Simulation summary

Q: What does HSE06+D3 give for C14H24Si2 in C2/m?
A: The largest C–ligand distance in the first coordination shell is 1.218 Å.

Q: What does HSE06+D3 give for C6H10S2 in P21/c ((001) biaxial strain, ε = +1.5%)?
A: The largest C–ligand distance in the first coordination shell is 1.095 Å.

Q: What does r2SCAN give for Mo2C in Pbcn ((100) biaxial strain, ε = +1%)?
A: The largest C–ligand distance in the first coordination shell is 2.139 Å and the strain along the (100) plane normal is -0.921 %.

Task: estimate the PBEsol result for C6H11I3N2O in P21/c (at 2 GPa).
Answer: largest C–ligand distance in the first coordination shell 1.486 Å and dilatation ΔV/V -16.38 %